Simulation summary

purple plague (AuAl$_2$), at 4 GPa by GGA-PBE -> calculated bandgap energy 0.0 eV; vs experiment: AuAl2 (Fm-3m) at ambient pressure: band gap 0 eV (a metal, no gap)
TiMo$_2$S$_3$Se$_3$ in P3m1 by PBE+D3(BJ) -> mass density 5.675 g cm⁻³, avg. NN distance r$_{NN}$ 2.448 angstrom, a-axis lattice constant 3.264 angstrom, lattice constant c 18.17 angstrom, average of the 6 shortest interatomic distances from the Ti site 2.467 angstrom
CdZnSeTe in R3m by PBE+D3(BJ) -> volume 29 A^3/atom
perovskite KZnF$_3$, +2% uniaxial strain along [001] by rSCAN (remark: doubtful) -> m$_h$* (harmonic average over directions) 1.127 m₀
Co$_3$Ag in Pmmm by r²SCAN -> calculated bandgap energy 0.0 eV
Ti2VWSi8 in C222, -3% biaxial strain in the (001) plane, other dimensions held by r²SCAN -> density of states N(E) averaged over approximately E$_F$ ± 0.4 eV 0.315 states/eV per atom, avg. in-plane stress (+ = tension) -16.12 GPa
stishovite (SiO2) in P42/mnm by PBEsol+D3(BJ) (remark: doubtful: it includes the strain energy of another functional's geometry) -> E$_{form}$ -2.8 eV/atom; vs experiment: formation enthalpy -874.4 kJ/mol (stishovite, 298 K)
Ag$_2$PdBr$_4$ in P4/mmm by GGA-PBE (remark: without LO-TO splitting) -> ω$_{max}$(Γ) 253 cm^-1